r2SCAN on HSE06 geometries run on rutile GeO₂ [P4₂/mnm], complex of nitrogen on the oxygen site and an oxygen vacancy defect (N_O–v_O), charge 0, spin 1/2, about C2v symmetry, nucleus: Ge with 5 O at 1.83 to 1.87 Å, with the most spin (remark: this charge is never the stable one; the sign means little, as η is near 1) finished: C_Q(⁷³Ge) = 16.1 MHz
HSE06 run on wurtzite AlN, complex of germanium on the aluminum site and zirconium on the aluminum site (Ge_Al–Zr_Al), charge -1, spin 1/2, about Cs symmetry, nucleus: Ge with 3 N at 1.98 to 2.00 Å and 1 Zr at 2.60 Å, part of the defect, 2.6 Å from the atom with the most spin finished: C_Q(⁷³Ge) = 68.5 MHz, nuclear quadrupole coupling asymmetry η = 0.35, spin-up minus spin-down electron count in the atom's Voronoi cell = 0.129 electrons, N_s↑ − N_s↓ in the atom's PAW sphere = -0.017 electrons, atomic p spin population ρ_p (PAW sphere) = 0.026 electrons, d-projected spin magnetization within the atom's PAW sphere = 0.018 electrons
r2SCAN on HSE06 geometries run on A-La₂O₃, complex of germanium on the lanthanum site and an oxygen interstitial (Ge_La–Oᵢ), charge 0, spin 1/2, about C1 symmetry, nucleus: Ge with 4 O at 1.76 to 1.78 Å, part of the defect, 3.1 Å from the atom with the most spin (remark: this charge is never the stable one) finished: C_Q(⁷³Ge) = -10.6 MHz, spin-up minus spin-down electron count in the atom's Voronoi cell = -0.003 electrons